HSE06 hybrid DFT predicts that a F substitutional on Se (FSe) in monoclinic AgGaTeSe (space group Cc) has a (+/−) transition level above the valence band of 0.91 eV and a (+/−) transition level below the conduction band of 0.38 eV. HSE06 hybrid DFT gives S on O's site next to interstitial N in monoclinic HfO2 (space group P21/c) (remark: S_O–N_i(+8) may not be converged; S_O–N_i(+6) may not be converged; S_O–N_i can rearrange into a lower defect; a level of S_O–N_i may be missing) a (8+/6+) transition level above the valence band of 0.57 eV and a (8+/6+) transition level below the conduction band of 5.11 eV. r²SCAN+rVV10 with HSE06 band edges predicts that a Bi-site vacancy (VBi) in monoclinic LaBi3Se6 (space group P21/m) (Wyckoff position 2e at (0.34, 0.25, 0.44)) (remark: further charges may be stable) has a (3+/+) transition level above the valence band of 0.06 eV, a (3+/+) transition level below the conduction band of 1.51 eV, a (+/3−) transition level above the valence band of 0.46 eV and a (+/3−) transition level below the conduction band of 1.11 eV. r²SCAN+U predicts that the (100) surface of Ba2CoWO6 (space group Fm-3m) (ending in CoWO4 over O, from the bulk band edges) has an IP of 6.3 eV.